First-principles data

## Y2BiS (R-3m, no. 166)
r2SCAN+rVV10 results
dNN(Y–S): 2.83 angstrom
dNN(Y–Bi): 3.08 angstrom

## AcMgGeI (R-3m, no. 166)
r2SCAN+rVV10 results
ΔEf: -1.1 eV per atom

## Sc2Co5GeB2 (P4/mbm, no. 127)
r2SCAN results
plasma energy ħω_p: 2.57 eV
root-mean-square Fermi velocity: 3.20 ×10⁵ m/s
product of resistivity and mean free path: 28.4 ×10⁻¹⁶ Ω m²
lowest Drude plasma frequency: 1.86 eV
maximum Drude plasma frequency: 3.58 eV
ρ0λ along the best axis: 17.0 ×10⁻¹⁶ Ω m²

## CuAu6Al3 (P21/m, no. 11)
r2SCAN results
Cu-site Vzz: 2.75 ×10²¹ V/m²
η of the EFG at Cu: 0.64
Cu quadrupolar coupling magnitude: 14.6 MHz
Cu NQR frequency ν_NQR (highest line): 7.79 MHz

## In2Sn2Te5 (C2/m)
r2SCAN+rVV10 results
electron effective mass me* at 10° to [10−1]: 0.17 m_0
electron effective mass along the b axis: 0.30 m_0
electron effective mass me* at 9° to [101]: 0.65 m_0

## Li2NiW2O8 (P-1, no. 2)
r2SCAN+U results
mean Bader charge on lithium atoms: 0.91 e
mean Bader charge on nickel atoms: 1.42 e
mean Bader charge on tungsten atoms: 3.15 e
mean Bader charge on oxygen atoms: -1.19 e

## In3Ga8Sn3 (Immm, no. 71)
r2SCAN results
shortest Ga–Ga bond length: 2.53 angstrom
dNN(Ga–Sn): 2.96 angstrom
dNN(In–Ga): 3.07 angstrom
dNN(In–Sn): 3.21 angstrom

## CoNiZn2 (P4/mmm, no. 123)
r2SCAN results
ΔEf: -0.1 eV per atom

## RbBrCl2 (R-3m)
HSE06 results
computed minimum vertical gap between the valence and conduction bands: 3.80 eV
bandgap calculated with spin–orbit coupling (SOC): 3.45 eV

## Mg14NiAlO16 (Pmmm, no. 47)
r2SCAN+U results
hole effective mass along [001]: 21 m_0

## Ba8Sr6Ir (R-3, no. 148)
r2SCAN results
μ0M: 0.014 T
spin polarization at the Fermi level: 15 %

## C6H12CaN4O9S2 (P-1, no. 2)
r2SCAN+rVV10 results
mean Bader charge on calcium atoms: 1.69 e
mean Bader charge on carbon atoms: 0.27 e
mean Bader charge on oxygen atoms: -1.37 e
mean Bader charge on nitrogen atoms: -0.82 e
mean Bader charge on hydrogen atoms: 0.45 e
mean Bader charge on sulfur atoms: 3.44 e